Simulation summary

Formula, Symmetry, Case, Functional, Remark, Result
amorphous Al₂O₃ with 7.2 OH per 100 Å² of surface, -, "reaction HfCp2Me2 → Hf(C5H5)2Me* + Me* (HfCp2Me2 = bis(cyclopentadienyl)dimethylhafnium), lateral cell area: 1.11 nm²", r²SCAN+rVV10, not checked against measurements; one patch of a glass that a learned potential made; other bonds change too; the slab has a lower form, "reaction energy from the separated reactants to the adsorbed products, with the surface annealed -1.53 eV"
Co₂Si₂Y, I4/mmm, r2SCAN-relaxed structure, HSE06, -, "(ρ₀λ)_a, constant mean free path 22.6 ×10⁻¹⁶ Ω m²; ρλ along the c axis at constant λ 10.1 ×10⁻¹⁶ Ω m²; resistivity-mean free path product ρλ in the constant-λ approximation (from the orientationally averaged conductivity) 16.0 ×10⁻¹⁶ Ω m²"
"adsorption structure of HCl on bare, non-hydroxylated β-Si₃N₄(0001)", -, "molecular adsorbate, areal density 0.67 nm⁻²", CCSD(T)-corrected RPA+rSE//r²SCAN+rVV10, "not checked against measurements; the surface is metastable, as it has a lower form; at best metastable, as a reacted form is lower in r2SCAN+rVV10", adsorption energy E_ads (negative = exothermic) -0.69 eV
BiLa₂O₂, I4/mmm, r2SCAN-relaxed structure, PBEsol, -, Sharvin conductance per unit area through the (001) plane 0.00917 ×10¹⁵ S/m²; Sharvin conductance per unit area through the (100) plane 0.280 ×10¹⁵ S/m²; Sharvin conductance per unit area through the (110) plane 0.362 ×10¹⁵ S/m²; Sharvin conductance per unit area through the (101) plane 0.270 ×10¹⁵ S/m²; Sharvin conductance per unit area through the (111) plane 0.355 ×10¹⁵ S/m²
the gas-phase reaction SiH3(SiCl3) → SiH2 + SiHCl3, -, -, ωB97M(2)//PBE0-D3(BJ), -, reaction enthalpy at 298 K 224.8 kJ mol⁻¹
vacuum-separated Hf₀.₅Zr₀.₅O₂ (100) slab containing 5 cation planes and constructed from the non-centrosymmetric orthorhombic structure (space group Pca2_1), -, "c-axis polarization, alternating hafnium and zirconium planes, uncovered surfaces", r²SCAN+rVV10, not checked against measurements, average M–O_2c bond length on the positive polar face 2.02 angstrom; mean Bader partial charge on oxygen atoms bridging 2 cations at the face toward which the polarization points -1.27 e; average M–O_3c bond length on the positive polar face 2.09 angstrom; mean Bader partial charge on oxygen atoms bridging 3 cations at the face toward which the polarization points -1.31 e; average M–O_4c bond length on the positive polar face 2.24 angstrom; mean Bader partial charge on oxygen atoms bridging 4 cations at the face toward which the polarization points -1.34 e
Pt₂Si₃, P6₃/mmc, r2SCAN-relaxed structure, r²SCAN + Boltzmann transport with a constant mean free path, this method missed its lab check, "normal Hall coefficient at 295 K (low field along a, negative for n-type conduction) 2.39 ×10⁻¹⁰ m³/C; R_H (ordinary, B → 0, B ∥ c, T = 295 K, negative if electron-like) 0.290 ×10⁻¹⁰ m³/C; ordinary Hall coefficient R_0 in the weak-field limit at 295 K, averaged over directions (negative for electron-like carriers) 1.69 ×10⁻¹⁰ m³/C"
4H-SiC, -, "erbium incorporated on the carbon sublattice, 4H polytype, quasi-cubic (k) C site, charge +2, 1 unpaired electron, Er relaxed off the site, no free-carrier scattering, 1e20 defects/cm³", PBEsol (partly with r²SCAN force constants) + T-matrix and Boltzmann transport, "the same calculation in r2SCAN missed its lab check on dopants that give free carriers; the defect's scattering is probably a little low; leaves out scattering by the defect's spin or reorientation; from a small supercell, whose images affect the defect strongly", κ_lat perpendicular to c at room temperature 76.1 W/m·K; lattice contribution to the thermal conductivity in the c direction at room temperature 82.1 W/m·K